Simulation summary

Calculations on a (100) film of sodium zinc antimonide (approximately 11 Å thick) with PBEsol yield a WF of 3.55 eV.

With PBE, we obtain for Br substituting for Se (site 1 of 4) in a sheet of Hf3TiSe8 (1 in 24) a WF of 5.09 eV.